{"compound": "gaseous 1-methylcyclopentadiene (MeCpH)", "system": "C atom (bonded to H and 2 C; C-C 1.35 to 1.46 Å; the higher in binding energy of 2 such), isolated molecular species", "method": "all-electron r2SCAN ΔSCF on r2SCAN+rVV10 geometries", "C 1s binding energy shift relative to C bonded to 4 H in gas-phase CH₄ [eV]": -0.72}
{"compound": "hydroxylated α-Al2O3(0001), with 15.3 bridging OH per nm²", "system": "C atom (in C4H10AlO4; bonded to 3 H and O) of the adsorbed product of the step O-AlMe(OiPr)* + O3 → O-Al(OiPr)(OOOMe)* (earlier: AlMe2(OiPr) monomer binds at O-H and loses Me as CH4), coverage 0.73 per nm²", "method": "r2SCAN ΔSCF on r2SCAN+rVV10 geometries", "remark": "not checked against measurements; the product may have lower forms", "C 1s photoelectron binding-energy shift ΔEb, taking C bonded to 3 H and Al in gaseous Me2Al(O-i-Pr) as zero [eV]": 1.38, "initial-state part of the C 1s shift (relative to C bonded to 3 H and Al in gaseous AlMe2(OiPr)) [eV]": 1.71, "final-state (screening) part of the C 1s shift relative to C bonded to 3 H and Al in gaseous AlMe2(OiPr) [eV]": -0.33}